Computed values

r2SCAN+rVV10 predicts that triclinic MnBr2 (P-1, #2) has a bipolar splitting energy of 0.29 eV.